Calculated properties

| compound | system | theory | remark | result |
|---|---|---|---|---|
| amorphous InGaZnO4 of low density (5.53 g/cm³) | O atom (bonded to 3 In and 1 Zn; 3.14 Å from the defect) at an O vacancy holding one H (charge +1; as H on metal; the missing O was bonded to 1 In and 2 Zn; nearest metals Zn at 1.5 Å, Zn at 1.6 Å, In at 2.5 Å, Ga at 2.9 Å and Zn at 3.4 Å) | DFT-r2SCAN | such values missed their lab check; a learned potential made the glass | ¹⁷O quadrupole coupling C_Q (eQV_zz/h) 3.06 MHz; electric field gradient asymmetry parameter 0.82 |
| amorphous In-Ga-Zn oxide (In:Ga:Zn = 1:1:2) | O atom (bonded to 3 In and 1 Zn at 1.98 to 2.30 Å), defect-free, quenched sample 4 | r2SCAN with semicore states | such values missed their lab check; a learned potential made the glass | ¹⁷O quadrupole coupling C_Q (eQV_zz/h) 3.35 MHz |
| a-InGaZnO (In:Ga:Zn = 1:2:1) | O atom (bonded to 3 Ga at 1.84 to 2.02 Å), defect-free, quenched sample 1 | HSE06 on r2SCAN geometries | such values missed their lab check; a learned potential made the glass; the sign means little, as η is near 1 | ¹⁷O quadrupole coupling C_Q (eQV_zz/h) 3.51 MHz |
| amorphous InGaO_x (In/Ga = 3/1) | O atom (bonded to 2 In and 1 Ga at 1.94 to 2.12 Å), defect-free, quenched sample 4 | r2SCAN with semicore states | such values missed their lab check; a learned potential made the glass | ¹⁷O quadrupole coupling C_Q (eQV_zz/h) 4.82 MHz |
| a-InGaZnO (In:Ga:Zn = 2:1:1) | O atom (bonded to 1 In, 1 Ga and 1 Zn at 1.82 to 2.11 Å), defect-free, quenched sample 1 | LAK on r2SCAN geometries | such values missed their lab check; a learned potential made the glass | ¹⁷O quadrupole coupling C_Q (eQV_zz/h) 1.99 MHz |
| amorphous Ga-Zn oxide (Ga:Zn = 1:2) | O atom (bonded to 4 Zn; 2.78 Å from the defect) at an O vacancy holding one H (charge -1; as H on metal; the missing O was bonded to 1 Ga and 3 Zn; nearest metals Zn at 1.5 Å, Zn at 1.6 Å, Zn at 1.8 Å, Zn at 2.0 Å and Zn at 3.3 Å) | HSE06 on r2SCAN geometries | such values missed their lab check; a learned potential made the glass; metals trap two of the electrons, and in HSE06 such forms are almost never as stable as charge +1 | ¹⁷O quadrupole coupling C_Q (eQV_zz/h) 3.22 MHz |